Task: estimate the r2SCAN result for a ruthenium substitutional on germanium in zinc-blende Ge₀.₅Si₀.₅ (ordered approximant, zero net defect charge).
Answer: Ru displacement from the ideal lattice site 0.00 Å

Q: What does r²SCAN + Landauer transport give for the Σ3 (331)/(5 5 11)[1-10] asymmetric tilt grain boundary in fcc Ir (remark: this method missed its lab check; may not be converged)?
A: The areal resistance is 0.257 fΩ m², the average probability that an electron coming from the (331) grain is reflected is 33.4 %, the average probability that an electron coming from the (5 5 11) grain is reflected is 34.2 % and the ballistic Landauer conductance per unit area is 1.318 ×10¹⁵ S/m².

Task: estimate the r2SCAN result for molybdenum diffusion via vacancies in Al₃Sc (Pm3̄m) (Al-site substitutional–vacancy pair, vacancy also on the Al site) (remark: this method missed its lab check).
Answer: activation energy of diffusion at a fixed vacancy concentration 1.91 eV

Q: What does HSE06-D3//r²SCAN+rVV10 give for Al(NEt2)3 adsorbed on α-cristobalite SiO2(101) with 4.9 single silanols per nm² (molecular adsorption, coverage 0.61 nm⁻²) (remark: the same calculation in r2SCAN+rVV10 missed its lab check; counts from the monomer, though the vapour can be largely dimers; at best metastable, as a reacted form is lower in r2SCAN+rVV10)?
A: The binding energy to the surface (negative if bound) is -1.53 eV.

Q: What does r²SCAN+rVV10 give for wurtzite GaN alloyed with La at 8.33% of the cation sites ((0001)-oriented film at -2% epitaxial strain, biaxial, one Ga₄₄La₄N₄₈ special quasirandom structure, uniform switching through the hexagonal layered (h-BN-type) phase) (remark: not checked against measurements)?
A: The switching barrier Eb is 552.6 meV per formula unit, the energy of the switched state referenced to the as-built state, dopants staying on the same sites is 0.8 meV per formula unit and the spontaneous polarization Ps (half the switched charge along c) is 135.1 μC cm⁻².

Task: estimate the r²SCAN+rVV10 result for the etch step (*N)2(*NH)SiF + HF(g) → (*N)(*NH)SiF2 + *NH (HF breaking the Si-N back bond (to *N)) on (0001) surface of β-Si₃N₄ terminated by OH (6.0 nm⁻²) and NH (6.0 nm⁻²) (A_cell = 1.50 nm²) (remark: the surface is metastable, as it has a lower form; charges from the smooth valence density).
Answer: Bader charge summed over all atoms from the incoming gas in the adsorbed-product configuration -0.41 e

Q: What does r2SCAN give for α-BaAl₂Ge₂ (r²SCAN meta-GGA geometry, axes labelled c, a, b from longest to shortest) (remark: its Fermi surface is small, so slight doping could change this greatly)?
A: The a-axis ρ₀λ figure of merit in the constant-mean-free-path approximation is 325 ×10⁻¹⁶ Ω m², the ρλ along the b axis at constant λ is 157 ×10⁻¹⁶ Ω m², the product of bulk resistivity and electron mean free path for current along c, with constant mean free path is 643 ×10⁻¹⁶ Ω m² and the ratio λ/⟨σ⟩ of mean free path to direction-averaged conductivity (constant λ) is 272 ×10⁻¹⁶ Ω m².

Q: What does ωB97M-V/SMD//B3LYP-D4 give for Si–Si bond rupture in aqueous medium with OH⁻ as the etching species (silicon represented by the cluster SiF₃–Si(SiH₃)₃) (microsolvated by 3 extra waters, 1 mol/L etchant, associative route) (remark: this method missed its lab check; in ωB97M-V/SMD it lies below a neighboring minimum, so is no barrier from that side)?
A: The Gibbs energy ΔG of transition state 3 (hydrogen transfer step) with respect to infinitely separated reactants at 25 °C is -48.0 kJ mol⁻¹.

Task: estimate the LAK on r²SCAN geometries result for an O atom (bonded to 2 In and 1 Ga at 1.83 to 2.22 Å) in amorphous InGaZnO4 of low density (4.75 g/cm³) (defect-free, quenched sample 7) (remark: such values missed their lab check; a learned potential made the glass; the sign means little, as η is near 1).
Answer: electric quadrupole coupling constant C_Q of the O-17 nucleus -2.87 MHz

Q: What does PBEsol give for the fcc Ir(111) / 7 atomic planes of bcc W(110) / fcc Ir(111) junction (listed from the bottom up, matched at 15:14:15 surface cells, strained by up to 1.8%, each crystal's close-packed rows turned from the last one's by 11° then 11°, the two leads twinned) (remark: the same calculation in r2SCAN missed its lab check; an idealized interface)?
A: The thermodynamic work of adhesion, W/upper Ir interface is 5.70 J/m^2.

Q: What does LC-ωPBE-D3(BJ)/SMD//B3LYP-D4 give for the wet-etch step in which aqueous HF₂⁻ breaks the Si-O bond of the SiO₂ cluster model Si(OSiH₃)(OH)F-OSiH₃ (microsolvated by 3 extra waters, 1 mol/L etchant, associative route) (remark: this method missed its lab check; the change with temperature is unreliable)?
A: The log10 of the Eyring rate constant per bond (s⁻¹) at 80 °C and 1 M etchant is 3.5.

Q: What does ωB97M-V//ωB97X-D3(BJ) give for gaseous SiF3(NH3) (name: amminetrifluorosilicon)?
A: The positive-ion energy change on relaxing from the neutral's geometry is -2.75 eV and the anion relaxation energy, E(relaxed) − E(at neutral geometry), for an anion in loosely bound fragments is -1.56 eV.

Task: estimate the HSE06 on r²SCAN geometries result for an O atom (bonded to 1 In, 1 Ga and 2 Zn; 2.89 Å from the defect) at an O vacancy (charge +2; the missing O was bonded to 1 Ga and 2 Zn; nearest metals Zn at 1.9 Å, Ga at 2.4 Å, Zn at 2.5 Å, Ga at 2.8 Å and Zn at 3.6 Å) in In-Ga-Zn oxide (amorphous, 1:3:6 metal atomic ratio) (remark: such values missed their lab check; a learned potential made the glass).
Answer: electric quadrupole coupling constant C_Q of the O-17 nucleus 4.76 MHz

Task: estimate the ωB97X-D3(BJ) result for gaseous TaHF2⁺ (doublet, cation of: difluorohydridotantalum).
Answer: internuclear separation R(Ta–H) 1.739 Å, Ta–F distance (center to ligand) 1.803 Å, F–Ta–F valence angle 120 deg, minimum F-Ta-H angle 110 deg and widest F–Ta–H angle 111 deg

Task: estimate the r2SCAN result for a Ga atom (bonded to 5 O; 3.76 Å from the defect) at interstitial H (charge +1; as a hydroxyl; nearest metals Zn at 2.5 Å, Zn at 2.5 Å, Zn at 2.7 Å, Zn at 2.9 Å and Zn at 3.2 Å) in amorphous oxide of Ga and Zn in the atomic ratio 1:2 (remark: not checked against measurements; a learned potential made the glass; includes a lasting rearrangement of the glass; without the cell's charged background, about 0.2 eV higher per unit of positive charge; with the core hole its sign may differ).
Answer: ΔEB(Ga 1s, initial state) with respect to the pristine-film Ga average 0.03 eV and initial-state gallium 1s core-electron binding energy minus that of the same atom without the defect -0.08 eV

Q: What does r²SCAN on HSE06 geometries give for La on Zr's site in monoclinic ZrO2 (P21/c) (charge +1, spin 1, about C1 symmetry, nucleus: Zr with 7 O at 2.05 to 2.21 Å, 2.05 Å from the atom with the most spin) (remark: a lower, rearranged state exists; the isotropic part lacks core polarization; in a test radical the isotropic part was over 25% off the all-electron value)?
A: The ⁹¹Zr anisotropic hyperfine coupling constant b (A∥ = a + 2b) is -0.30 MHz.

Q: What does ωB97M-V//ωB97X-D3(BJ) give for the reaction PtH₂⁺(g) → PtH(g) + H⁺(g) (remark: not checked against measurements; unsure, as CCSD(T) disagrees; includes a large, rough spin-orbit shift)?
A: The energy of dissociation at 0 K is 7.25 eV.

Q: What does transition-state theory on optB88-vdW//r²SCAN+rVV10 give for the reaction [C4H9S]* + SiH2I2 → I* + [C4H9S]SiH2I* at a full inhibitor layer of butanethiol (bound by BuSH → C4H9S* + ½ H2; 5.6 per nm²), less one molecule per cell, on bare TiN(100) (1.78 nm² cell, gas at 10 Pa) (remark: not checked against measurements; other bonds change too; the product can fall back, so it assumes a further step that takes 1 s; the reference layer relaxed to a lower form; with estimated vibrations)?
A: The common logarithm of the net per-site reaction rate in s⁻¹ at 250 °C, competition from other reactions ignored is -15.1, the common logarithm of the net per-site reaction rate in s⁻¹ at 400 °C, competition from other reactions ignored is -14.7 and the common logarithm of the net per-site reaction rate in s⁻¹ at 550 °C, competition from other reactions ignored is -14.3.

Task: estimate the r²SCAN+rVV10//rev-vdW-DF2 result for the reaction Al(CH3CH(CH2)CH3)2(EtCp)* → Al(CH3CH(CH2)CH3)2* + (EtCp)* on Al/Co-terminated CoAl(110) (remark: the same calculation in rev-vdW-DF2 missed its lab check; the slab's lower magnetic state isn't used).
Answer: transition-state energy referenced to the vapour-phase reactant -2.85 eV

Task: estimate the PBE0-D3(BJ)/SMD//B3LYP-D4 result for Al–O hydrolysis (cluster: Al(OH)F(H₂O)-OAl(OH)₂(H₂O), model for: Al₂O₃, reagent and solvent: water) (model with 3 extra explicit waters, bond hydrolysis in pure water) (remark: this method missed its lab check; the metal has fewer neighbors than in many solids, so may react far more easily than its film; the metal may hold too few waters; ωB97M-V's barriers on metals are below measured ones; forms with a further bridge, which can be much lower, were left out).
Answer: largest free energy barrier at 25 °C measured from the reactants or any preceding minimum 32.7 kJ mol⁻¹ and log₁₀(k_TST/s⁻¹) per bond (pure H₂O, 25 °C) 7.1

Q: What does RPBE//rev-vdW-DF2 give for splitting of chemisorbed HCHO into adsorbed CH₂ and an oxygen adatom on Si-terminated TaSi₂(101̄2) (remark: the surface itself rearranges)?
A: The forward activation barrier from the adsorbed reactant is 0.80 eV and the transition-state energy referenced to the vapour-phase reactant is -0.33 eV.

Q: What does r²SCAN-D4//ωB97X-D3(BJ) give for the gas-phase reaction HfI4 + Si(NH2)3 → HfI3 + SiI(NH2)3 (second reactant: a molecular model of a K centre, which is a threefold Si with an unpaired electron; surface modeled: silicon nitride) (remark: not checked against measurements; the saddle lies below the separated products; another of the model's groups binds in the highest saddle, which may lie too low; strong spin-orbit coupling is left out)?
A: The enthalpy barrier at 298 K with respect to the free reactants on the doublet potential energy surface is -74.0 kJ mol⁻¹.

Task: estimate the transition-state theory on RPBE//r²SCAN+rVV10 result for the etch step (*Si)3SiF + HF(g) + H2O(g) → (*Si)2SiF2 + *SiH + H2O(g) (HF breaking the Si-Si back bond, with H2O as the proton's relay) on Si(111), with one H on each top Si atom (1.15 nm² cell) (remark: r2SCAN+rVV10 missed its lab check on barriers; a lower path may exist; other bonds change too).
Answer: lg(k/s⁻¹) at 25 °C, reactant already adsorbed -25.0 and lg(k/s⁻¹) at 250 °C, reactant already adsorbed -9.6

Q: What does ωB97M-V/SMD//B3LYP-D4 with 12 explicit outer waters give for [LaCl₂(H₂O)₇]⁺ in aqueous solution (capped square antiprismatic, singlet) (remark: a species often fell apart among outer waters)?
A: The total IAO charge of the explicit outer hydration shell is 0.28 e.